{"formula": "In_3 cluster on graphene", "case": "lowest-energy structure found, unreacted with the surface", "xc": "r²SCAN+rVV10", "remark": "this method missed its lab check", "binding energy per atom relative to isolated adatoms (positive = bound) [eV]": 0.38, "E_(N−1) + E_1 − E_N (adsorbed clusters and isolated adatom) [eV]": 0.70, "mean adsorption energy per atom relative to free atoms (positive = exothermic) [eV]": 1.24}
{"formula": "OH-terminated amorphous HfO2 (6.7 OH nm⁻²)", "case": "reaction HfCl4 → HfCl3* + Cl* at a full inhibitor layer of ethanethiol (bound by EtSH + OH* → C2H5S* + H2O; 3.3 per nm²), simulation cell cross-section 1.19 nm²", "xc": "HSE06-D3(BJ)//r²SCAN+rVV10", "remark": "not checked against measurements; one patch of a glass that a learned potential made; the top may be a constrained point on the way into the layer", "TS energy relative to separated reactants [eV]": -0.53, "inhibitor-induced shift in transition-state energy (inhibited minus uninhibited surface, each at its best site) [eV]": 1.84}
{"formula": "a-Si3N4 slab terminated by NH2 (4.3 nm⁻²) and NH (4.3 nm⁻²)", "case": "(2,4-dimethylpentadienyl)(ethylcyclopentadienyl)ruthenium adsorbed on a full inhibitor layer of acetic acid (bound by AcOH + NH2* → C2H3O2* + NH3; 4.3 per nm²), 1.16 nm² slab cell, gas phase at 10 Pa", "xc": "transition-state theory on rev-vdW-DF2//r²SCAN+rVV10", "remark": "not checked against measurements; one patch of a glass that a learned potential made; the slab has a lower form; with estimated vibrations", "lg θ_eq for molecular adsorption at 250 °C, with no reactions considered": -7.7}
{"formula": "amorphous SiO2 with a surface OH density of 4.1 nm⁻²", "case": "B atom (bonded to 3 H, and to O of the surface) of intact adsorbed BH3, θ = 0.69 nm⁻²", "xc": "r²SCAN+rVV10", "remark": "one small patch, and a learned potential made the glass; the surface is metastable, as it has a lower form; at best metastable, as a reacted form is lower", "shortest B–H bond length [angstrom]": 1.20, "d_max(B–H) [angstrom]": 1.23, "B–O bond length to the surface [angstrom]": 1.65, "height above the topmost non-hydrogen atom of the adsorbate-free surface [angstrom]": 1.2}
{"formula": "molybdenum", "sg": "Im-3m", "case": "(111) biaxial tension, equal in-plane strains, zero out-of-plane normal stress", "xc": "RPBE", "remark": "not checked against measurements; in r2SCAN an instability sets in before the peak", "ideal biaxial strength (first maximum of the true stress) [GPa]": 35.6, "biaxial ε_eng at σ_peak [%]": 20}
{"formula": "amorphous form of InGaZnO4", "case": "O atom (neighbours Ga at 1.81 Å (which has 4 O), Ga at 1.86 Å (4 O), In at 2.23 Å (6 O); 2.62 Å from the defect) at an O vacancy (charge +2; the missing O was bonded to 1 In, 1 Ga and 2 Zn; nearest metals Zn at 1.9 Å, Ga at 2.1 Å, Zn at 2.5 Å, In at 3.0 Å and Ga at 3.1 Å)", "xc": "r²SCAN ΔSCF", "remark": "not checked against measurements; a learned potential made the glass; without the cell's charged background, about 0.2 eV higher per unit of positive charge", "O 1s chemical shift in binding energy, referenced to the average of all O sites in the defect-free film [eV]": 0.56}
{"formula": "step in which adsorbed CH3C(O)O and adsorbed O react to give adsorbed CH2C(O)O and adsorbed OH on Rh(211)", "xc": "RPBE//rev-vdW-DF2", "barrier height from the separately adsorbed reactants [eV]": 2.14}
{"formula": "OH-terminated amorphous Al2O3 (7.2 OH nm⁻²)", "case": "reaction [C4H9O3P]H* + Ru(EtCp)2 → [C4H9O3P]Ru(EtCp)* + EtCpH (Ru(EtCp)2 = bis(ethylcyclopentadienyl)ruthenium) at a full inhibitor layer of butylphosphonic acid (bound by BuPO3H2 + OH* → PC4H10O3* + H2O; 5.4 per nm²), simulation cell cross-section 1.11 nm²", "xc": "r²SCAN+rVV10", "remark": "not checked against measurements; an unconfirmed saddle; one patch of a glass that a learned potential made; the reference layer relaxed to a lower form; the slab has a lower form", "TS energy relative to separated reactants [eV]": 2.90, "barrier height measured from the adsorbed state [eV]": 3.63}
{"formula": "4L-MoS2 with stacking order AbA-BaB-AcA-CaC", "case": "sites labeled bottom to top, uppercase for anions and lowercase for cations", "xc": "r²SCAN+rVV10", "remark": "not checked against measurements", "ΔV (electrostatic potential averaged over atomic sites, layer 2 − layer 1, counted from the bottom) [mV]": 7.6, "interlayer electron transfer from layer 1 up to layer 2 [×10¹² cm⁻²]": -0.10, "ΔV (electrostatic potential averaged over atomic sites, layer 3 − layer 2, counted from the bottom) [mV]": -55.7, "interlayer electron transfer from layer 2 up to layer 3 [×10¹² cm⁻²]": 1.77, "ΔV (electrostatic potential averaged over atomic sites, layer 4 − layer 3, counted from the bottom) [mV]": -8.5, "interlayer electron transfer from layer 3 up to layer 4 [×10¹² cm⁻²]": 0.05}
{"formula": "freestanding rutile-type TiO2 (P42/mnm) nanosheet with (001) faces and a thickness of 10 cation layers", "case": "2×2 periodicity, 4 × (oxygen exchanged for NH) on each of the two faces per 84 Å² cell", "xc": "one-shot HSE06 on r²SCAN+rVV10 orbitals and geometries", "remark": "not checked against measurements; these methods wrongly put other TiO2 phases below rutile", "energy relative to the bulk rutile (P42/mnm) phase and free NH3 and H2O at 0 K [meV per cation]": 541.0}
{"formula": "decomposition of surface-bound HCOOH to surface-bound COOH and H on Ir(111) with 11.6 coadsorbed F atoms per nm²", "case": "cell cross-section 1.03 nm^2", "xc": "r²SCAN+rVV10//rev-vdW-DF2", "remark": "the same calculation in rev-vdW-DF2 missed its lab check on clean surfaces' barriers", "reaction barrier measured from the adsorbed reactant [eV]": 0.83, "reverse activation barrier from the separately adsorbed products [eV]": 1.15, "E_TS(covered) − E_TS(clean), both relative to the gas phase [eV]": -0.92}
{"formula": "O vacancy in the vicinity of the a-Al2O3/a-HfO2 interface", "case": "1.9 Å into the amorphous HfO2 from interface 1, total charge +1, reaction: H in the O vacancy → the vacancy + H on a nearby anion", "xc": "r²SCAN + harmonic transition-state theory", "remark": "one path at one site in one model; only H's modes are counted; no tunnelling; not checked against measurements", "ratio of forward rate constants for H and D, k_f(H)/k_f(D), at 125 °C": 1.1, "ratio of forward rate constants for H and D, k_f(H)/k_f(D), at 400 °C": 1.3, "deuterium kinetic isotope effect (k_H/k_D) for the backward reaction at 125 °C": 3.3, "deuterium kinetic isotope effect (k_H/k_D) for the backward reaction at 400 °C": 2.3}
{"formula": "gaseous C3H8", "case": "name: propane", "xc": "r²SCAN-D4//ωB97X-D3(BJ)", "IP_ad [eV]": 10.42}
{"formula": "the aqueous oxidation of the In-P bond of InCl2(H2O)-PH2 (a cluster model of InP) by Br2", "case": "3 further explicit waters, etchant at 1 mol/L, multistep oxidation", "xc": "ωB97M-V/SMD//B3LYP-D4", "remark": "this method missed its lab check; includes the metal's uptake of water; the metal may hold too few waters", "E_elec(RC) rel. to isolated reactants [kJ mol⁻¹]": -50.9, "electronic energy of the intermediate relative to the separated reactants (with the bond whole and no new group other than water on the metal after the oxidant has split) [kJ/mol]": -246.2, "E_el(product complex) − E_el(separated reactants) [kJ mol⁻¹]": -301.5}
{"formula": "organosilicate glass (SiCOH) with CH3/Si = 2/3 (Si27C18O45H54 model)", "case": "one Cl2 molecule", "xc": "r²SCAN+rVV10", "remark": "not checked against measurements; the glass is a bond-switching model; for the intact gas, which may also react with the glass; in some cells a lower path may be missing, or the top is approximate, as no saddle converged, or what the saddle joins is unconfirmed", "median percolation barrier for permeation through 5 glass cells, each measured from the free gas [eV]": 0.32, "permeation barrier including zero-point energy, from the gas phase to the top of the easiest path through the glass (median over 5 cells) [eV]": 0.35, "median migration energy E_m of 5 model cells (deepest site to the peak of the lowest-barrier path across the glass) [eV]": 0.78, "ZPE-corrected diffusion barrier (highest point on the lowest-barrier path through the glass, relative to the most stable site, median of 5 cells) [eV]": 0.79}
{"formula": "Se-site-doped 2H-MoSe2 (P63/mmc) with an atomic ratio As/(Se + As) of 2.08% (6.7×10²⁰ cm⁻³)", "case": "non-SOC calculation, bulk layered phase, ordered array of charge-neutral dopants, undoped lattice constants from r2SCAN+rVV10", "xc": "r²SCAN on r²SCAN+rVV10 geometries", "remark": "the same calculation in HSE06 missed its lab check", "calculated energy gap change of the dopant-free host with an equal number of holes in a homogeneous neutralizing background [eV]": 0.009}
{"formula": "Si adatom defect in free-standing monolayer WSe2 (2H phase)", "xc": "hybrid DFT (HSE06)", "remark": "the carrier is lower when delocalised; such values missed their lab check", "transition level ε(0/−1) measured from the VBM [eV]": 2.36, "transition level ε(0/−1) measured down from the CBM [eV]": -0.29, "(0/-1) charge transition level relative to the vacuum level [eV]": -3.11}
{"formula": "ruthenium metal", "sg": "P6_3/mmc", "case": "F–vacancy complex, equilibrated vacancies, P_F2 = 1 bar, provided no compound phase forms", "xc": "r²SCAN+rVV10 on rescaled r²SCAN geometries", "remark": "not checked against measurements", "log10 of the equilibrium concentration of dissolved F in atoms per host atom at 100 °C": -27.1, "log10 of the equilibrium concentration of dissolved F in atoms per host atom at 400 °C": -16.7, "log10 of the equilibrium concentration of dissolved F in atoms per host atom at 800 °C": -11.8}
{"formula": "diamond cubic silicon", "case": "substitutional Se", "xc": "r²SCAN with HSE06 band edges", "remark": "a further charge may be stable", "maximum stable charge state, q_max [e]": 2, "lower end of the stable charge-state range [e]": 0.00}
{"formula": "gas-phase reaction BCl3 + H2O → BCl2(OH) + HCl", "xc": "ωB97M(2)//PBE0-D3(BJ)", "reaction enthalpy at 298 K [kJ mol⁻¹]": -57.1}
{"formula": "formation of [Si(C6H5O2)2(OH)2] and H2O from [Si(C6H5O2)(OH)3] and C6H6O2 in aqueous solution", "case": "ligand, in any protonation state: catecholate", "xc": "PBE0-D3(BJ)/SMD//B3LYP-D4 with 12 explicit outer waters", "remark": "not checked against measurements, and ωB97M-V/SMD's mean absolute error on binding constants is 1.8 log units", "log K at 25 °C": -2.8}
{"formula": "tellurium-I", "case": "As at an interstitial site", "xc": "r²SCAN+rVV10 with HSE06 band edges", "remark": "a lower state may be missing; a charge may not be stable; a further charge may be stable; this method missed its lab check", "maximum stable charge state, q_max [e]": 3}
{"formula": "amorphous multicomponent oxide with In, Ga and Zn cations in a mole ratio of 4:2:3", "case": "Zn atom (bonded to 4 O at 1.89 to 2.05 Å), defect-free quenched configuration #3", "xc": "r²SCAN with semicore states", "remark": "such values missed their lab check; a learned potential made the glass", "QCC C_Q for Zn-67 [MHz]": -19.9}
{"formula": "oxygen vacancy (V_O) in amorphous indium gallium zinc oxide with In:Ga:Zn = 1:3:2", "case": "E_F at CBM, ½O2 as reference state, 168-atom structure no. 5", "xc": "hybrid DFT (HSE06)", "remark": "a learned potential made the glass; not checked against measurements", "formation energy at the most stable site in charge state +2 [eV]": 2.90, "formation energy at the most stable site in charge state 0 [eV]": 2.55}
{"formula": "gas-phase dissociation Hf(NH2)3(NMe2) → Hf(NH2)2(NMe2) + NH2", "xc": "B2GP-PLYP-D3(BJ)//ωB97X-D3(BJ)", "remark": "not checked against measurements", "bond dissociation energy at 0 K [eV]": 4.58}
{"formula": "amorphous In2O3", "case": "O atom (neighbours In at 2.06 Å (which has 6 O), In at 2.09 Å (5 O), In at 2.09 Å (5 O); 2.43 Å from the defect) at an O vacancy holding two H (charge 0; as two H on metals; the missing O was bonded to 4 In; nearest metals In at 1.8 Å, In at 2.4 Å, In at 2.5 Å, In at 3.1 Å and In at 3.7 Å)", "xc": "LAK on r²SCAN geometries", "remark": "such values missed their lab check; a learned potential made the glass; the sign means little, as η is near 1", "NQCC C_Q for ¹⁷O [MHz]": 3.01, "asymmetry parameter of the nuclear quadrupole interaction": 0.96}
{"formula": "WOCl4 adsorbed on bare C54-TiSi2(001)", "case": "coverage 0.64 per nm², intact", "xc": "r²SCAN+rVV10", "remark": "the thin slab distorts; the surface is metastable, as it has a lower form", "net atoms-in-molecules (Bader) charge on the adsorbate [e]": -1.91, "work function change upon adsorption [eV]": 1.27}
{"formula": "beta-silicon carbide", "case": "pair made of a substitutional N impurity at the C site and H at an interstitial site, lowest formation energy configuration for each q", "xc": "DD-r²SCAN", "remark": "the pair may not be bound; not checked against measurements", "ΔV_rel (q = +2, E_F = E_V) [Å3]": -0.5, "charge-state +2 relaxation volume, Fermi level pinned to the conduction band edge [Å3]": -1.1, "(dE_f/dε_∥)_min over orientations, (001) biaxial strain, tension positive, q = +2, E_F = E_VBM [meV/%]": -15, "largest (most positive) strain derivative of the formation energy among defect orientations, (001) biaxial tension, charge state +2, Fermi level at the valence band maximum [meV/%]": 24, "minimum ∂E_form/∂ε over orientations, uniaxial tension along [110] with lateral relaxation, charge state +2, Fermi level at E_v [meV/%]": -28, "max ∂E_form/∂ε for [110] uniaxial stress, tension positive, maximum taken over orientations, charge state q = +2, ε_F = VBM [meV/%]": 29}
{"formula": "fragmentation of surface-bound [Al(CH3CH(CH2)CH3)2(acac)] into Al(CH3CH(CH2)CH3)2 and acac adsorbates on the aluminum/rhodium-terminated (110) facet of RhAl", "case": "acac: acetylacetonate", "xc": "RPBE//rev-vdW-DF2", "remark": "the barrier may be too low, as DFT didn't follow the whole path; DFT didn't follow the whole path", "transition-state energy relative to the gas-phase reactant [eV]": 1.46}
{"formula": "one cobalt atom on an unsupported 1H-WS2 monolayer with two neighbouring sulfur vacancies on the upper side", "case": "where the adatom comes to rest after approaching the upper face", "xc": "r²SCAN+rVV10", "Bader charge of Co [e]": 0.13, "atomic moment of cobalt by Hirshfeld analysis [μ_B]": 1.56, "net spin moment [μ_B]": 1, "d_min(Co–W) [angstrom]": 2.47}
{"formula": "NbRh3", "sg": "P63/mmc", "xc": "r²SCAN with spin–orbit coupling", "remark": "not checked against measurements", "Fermi surface area (both spin channels included) [Å⁻²]": 32.7, "mean Fermi velocity v_F [×10⁵ m/s]": 5.39, "DOS at E_F [states/(eV atom)]": 0.590}
{"formula": "gas-phase reaction Sc(OtBu)3 → Sc(OtBu)2 + OtBu", "xc": "PBE0-D3(BJ)", "Sc-O bond distance to the departing ligand in the reactant complex [angstrom]": 1.871, "overall Wiberg-Mayer bond order between the leaving ligand and the rest of the complex": 0.89, "relaxed bond force constant k_relaxed for the bond that dissociates [N/m]": 344, "atoms-in-molecules (AIM) charge on the leaving ligand in the reactant [e]": -0.70, "unrelaxed electronic dissociation energy [kJ mol⁻¹]": 482}